Calculated properties

With transition-state theory on ωB97M-V//r2SCAN+rVV10, we obtain for the reaction [C4H9S]* + ZrCp(NMe2)3 → NMe2* + [C4H9S]Zr(C5H5)(NMe2)2 (ZrCp(NMe2)3 = (cyclopentadienyl)tris(dimethylamido)zirconium) at a full inhibitor layer of butanethiol (bound by BuSH + OH* → C4H9S* + H2O; 3.3 per nm²) on amorphous HfO2 with 6.7 OH per 100 Å² of surface (1.19 nm² cell, gas at 10 Pa) (remark: not checked against measurements; from a constrained structure, not a true saddle; one patch of a glass that a learned potential made; with estimated vibrations) a log10 of the net rate per site in s⁻¹, ignoring competing reactions (150 °C) of -7.8, a log10 of the net rate per site in s⁻¹, ignoring competing reactions (250 °C) of -7.3 and a log10 of the net rate per site in s⁻¹, ignoring competing reactions (350 °C) of -7.0.
Calculations on the reaction ZrCp(NMe2)3 → C11H22N3Zr* + H* (by C-H scission; ZrCp(NMe2)3 = (cyclopentadienyl)tris(dimethylamido)zirconium) at a full inhibitor layer of butanethiol (bound by BuSH → C4H9S* + ½ H2; 6.1 per nm²) on bare W(110) (1.48 nm² cell, gas at 10 Pa) with transition-state theory on optB88-vdW//r2SCAN+rVV10 (remark: not checked against measurements; from a constrained structure, not a true saddle; the final products' energy is unknown; with estimated vibrations) yield a log10 of the net rate per site in s⁻¹, ignoring competing reactions (150 °C) of -81.9, a log10 of the net rate per site in s⁻¹, ignoring competing reactions (250 °C) of -67.6 and a log10 of the net rate per site in s⁻¹, ignoring competing reactions (350 °C) of -57.9.
Calculations on the reaction Ru(tmm)(CO)3 → Ru(tmm)(CO)2* + CO (Ru(tmm)(CO)3 = tricarbonyl(trimethylenemethane)ruthenium) on amorphous MoO3 with an OH density of 4.1 nm⁻², as a model of native Mo oxide (1.46 nm² cell, gas at 10 Pa) with transition-state theory on optB88-vdW//r2SCAN+rVV10 (remark: r2SCAN+rVV10 missed its lab check on sticking probabilities; an approximate top, which may be no true saddle; its electronic state is in doubt; one patch of a glass that a learned potential made) yield a log10 of the net rate per site in s⁻¹, ignoring competing reactions (150 °C) of -6.1, a log10 of the net rate per site in s⁻¹, ignoring competing reactions (250 °C) of -4.9, a log10 of the net rate per site in s⁻¹, ignoring competing reactions (350 °C) of -4.0 and a log10 of the net rate per site in s⁻¹, ignoring competing reactions (450 °C) of -3.4.
With transition-state theory on ωB97M-V//r2SCAN+rVV10, we obtain for the reaction O-H* + MoO2(acac)2 → O-MoO2(acac)* + Hacac (MoO2(acac)2 = bis(acetylacetonato)dioxomolybdenum) at a full inhibitor layer of acetylacetone (enol) (bound by Hacac + OH* → C5H7O2* + H2O; 3.6 per nm²), less one molecule per cell, on amorphous Al2O3 with 7.2 OH per 100 Å² of surface (1.11 nm² cell, gas at 10 Pa) (remark: not checked against measurements; crowded by its periodic images; from a constrained structure, not a true saddle; one patch of a glass that a learned potential made; the inhibitors move aside, over an unknown barrier; the slab has a lower form; the top may be a constrained point on the way into the layer; with estimated vibrations) a log10 of the net rate per site in s⁻¹, ignoring competing reactions (150 °C) of -3.8, a log10 of the net rate per site in s⁻¹, ignoring competing reactions (250 °C) of -3.9 and a log10 of the net rate per site in s⁻¹, ignoring competing reactions (350 °C) of -4.1.
Calculations on the reaction Mo(NMe2)3* + H2 → MoH(NMe2)2* + HNMe2 on disordered RuO2 layer on Ru(0001), with 3.8 OH per nm² (a model of ruthenium's native oxide), carrying the product of O-H* + Mo(NMe2)4 → O-Mo(NMe2)3* + HNMe2 (1.57 nm² cell, gas at 10 Pa) with transition-state theory on rev-vdW-DF2//r2SCAN+rVV10 (remark: not checked against measurements; its electronic state is in doubt; one patch of a glass that a learned potential made; the precursor's own reaction is doubtful) yield a log10 of the net rate per site in s⁻¹, ignoring competing reactions (150 °C) of -21.0, a log10 of the net rate per site in s⁻¹, ignoring competing reactions (250 °C) of -16.4, a log10 of the net rate per site in s⁻¹, ignoring competing reactions (350 °C) of -13.4 and a log10 of the net rate per site in s⁻¹, ignoring competing reactions (450 °C) of -11.1.
Calculations on the reaction Hf(NMe2)4 → Hf(NMe2)3* + NMe2* (Hf(NMe2)4 = tetrakis(dimethylamido)hafnium) at a full inhibitor layer of octylphosphonic acid (bound by OctPO3H2 → PC8H18O3* + ½ H2; 5.4 per nm²) on clean Cu(111) (1.48 nm² cell, gas at 10 Pa) with transition-state theory on optB88-vdW//r2SCAN+rVV10 (remark: not checked against measurements; a surface atom is drawn up, over an unknown barrier; from a constrained structure, not a true saddle; its electronic state is in doubt; the final products' energy is unknown; the inhibitors move aside, over an unknown barrier; with estimated vibrations) yield a log10 of the net rate per site in s⁻¹, ignoring competing reactions (150 °C) of -49.0, a log10 of the net rate per site in s⁻¹, ignoring competing reactions (250 °C) of -40.7 and a log10 of the net rate per site in s⁻¹, ignoring competing reactions (350 °C) of -35.0.
Calculations on the reaction [CH3O3S]* + Ru(tmm)(CO)3 → [CH3O3S]Ru(tmm)(CO)2* + CO (Ru(tmm)(CO)3 = tricarbonyl(trimethylenemethane)ruthenium) at a full inhibitor layer of methanesulfonic acid (bound by MeSO3H → CH3SO3* + ½ H2; 5.6 per nm²) on TiN(100) (clean surface) (1.78 nm² cell, gas at 10 Pa) with transition-state theory on optB88-vdW//r2SCAN+rVV10 (remark: not checked against measurements; its electronic state is in doubt; with estimated vibrations) yield a log10 of the net rate per site in s⁻¹, ignoring competing reactions (150 °C) of -17.3, a log10 of the net rate per site in s⁻¹, ignoring competing reactions (250 °C) of -14.4 and a log10 of the net rate per site in s⁻¹, ignoring competing reactions (350 °C) of -12.5.
With transition-state theory on rev-vdW-DF2//r2SCAN+rVV10, we obtain for the reaction MoO2(acac)* + H2 → MoHO(OH)(acac)* on amorphous Si3N4 with 4.3 NH2 and 4.3 NH per nm², carrying the product of N-H* + MoO2(acac)2 → N-MoO2(acac)* + Hacac (2.33 nm² cell, gas at 10 Pa) (remark: not checked against measurements; its edge-sharing tetrahedra may be unusually reactive; one patch of a glass that a learned potential made; the precursor's own reaction is doubtful; the product can fall back, so it assumes a further step that takes 1 s; the reference surface relaxed to a lower form; the slab has a lower form; with estimated vibrations) a log10 of the net rate per site in s⁻¹, ignoring competing reactions (150 °C) of -18.6, a log10 of the net rate per site in s⁻¹, ignoring competing reactions (250 °C) of -17.2, a log10 of the net rate per site in s⁻¹, ignoring competing reactions (350 °C) of -16.3 and a log10 of the net rate per site in s⁻¹, ignoring competing reactions (450 °C) of -15.6.
With transition-state theory on optB88-vdW//r2SCAN+rVV10, we obtain for the reaction Ru(tmm)(CO)3 → C7H5O3Ru* + H* (by C-H scission; Ru(tmm)(CO)3 = tricarbonyl(trimethylenemethane)ruthenium) at a full inhibitor layer of diethyl sulfide (bound by Et2S → C2H5S* + C2H5*; 2.5 per nm²) on clean Ru(0001) (1.57 nm² cell, gas at 10 Pa) (remark: not checked against measurements; from a constrained structure, not a true saddle; the inhibitors move aside, over an unknown barrier; the top may be a constrained point on the way into the layer; with estimated vibrations) a log10 of the net rate per site in s⁻¹, ignoring competing reactions (150 °C) of -4.6, a log10 of the net rate per site in s⁻¹, ignoring competing reactions (250 °C) of -3.9 and a log10 of the net rate per site in s⁻¹, ignoring competing reactions (350 °C) of -3.4.
Calculations on the reaction MoH(C5H5)2* + H2 → MoH2(C5H5)* + CpH on amorphous Ta2O5 with 4.7 OH per nm², carrying the product of O-H* + MoCp2H2 → O-MoH(C5H5)2* + H2 (1.27 nm² cell, gas at 10 Pa) with transition-state theory on ωB97M-V//r2SCAN+rVV10 (remark: not checked against measurements; one patch of a glass that a learned potential made; the precursor's own reaction is doubtful; the slab has a lower form) yield a log10 of the net rate per site in s⁻¹, ignoring competing reactions (150 °C) of -25.3, a log10 of the net rate per site in s⁻¹, ignoring competing reactions (250 °C) of -20.0, a log10 of the net rate per site in s⁻¹, ignoring competing reactions (350 °C) of -16.3 and a log10 of the net rate per site in s⁻¹, ignoring competing reactions (450 °C) of -13.7.
With transition-state theory on optB88-vdW//r2SCAN+rVV10, we obtain for the reaction Al(iBu)3 → Al(iBu)2* + iBu* (Al(iBu)3 = triisobutylaluminium) at a full inhibitor layer of (dimethylamino)trimethylsilane (bound by SiMe3(NMe2) → SiC5H14N* + ½ H2; 2.0 per nm²), less one molecule per cell, on clean Mo(110) (1.54 nm² cell, gas at 10 Pa) (remark: not checked against measurements; with estimated vibrations) a log10 of the net rate per site in s⁻¹, ignoring competing reactions (150 °C) of 3.4, a log10 of the net rate per site in s⁻¹, ignoring competing reactions (250 °C) of 2.9 and a log10 of the net rate per site in s⁻¹, ignoring competing reactions (350 °C) of 2.5.
Calculations on the reaction HfCl4 → HfCl3* + Cl* at a full inhibitor layer of (dimethylamino)trimethylsilane (bound by SiMe3(NMe2) → SiC4H12N* + CH3*; 1.1 per nm²) on bare WC(0001), ending in W (0.88 nm² cell, gas at 10 Pa) with transition-state theory on r2SCAN+rVV10 (remark: not checked against measurements; the product can fall back, so it assumes a further step that takes 1 s; with estimated vibrations) yield a log10 of the net rate per site in s⁻¹, ignoring competing reactions (150 °C) of -0.4, a log10 of the net rate per site in s⁻¹, ignoring competing reactions (250 °C) of -0.4 and a log10 of the net rate per site in s⁻¹, ignoring competing reactions (350 °C) of -0.4.